DFT results

[PBE0-D3(BJ)] the gas-phase reaction BCl2(NEtMe) → BCl(NEtMe) + Cl: reactant B-Cl distance to the leaving group = 1.770 Å, total Wiberg-Mayer bond index to the leaving ligand = 1.11, relaxed force constant of the bond that breaks = 321 N/m, Σq_Bader over the atoms of the leaving ligand, reactant state = -0.72 e, ΔE_elec for dissociation into unrelaxed fragments = 506 kJ mol⁻¹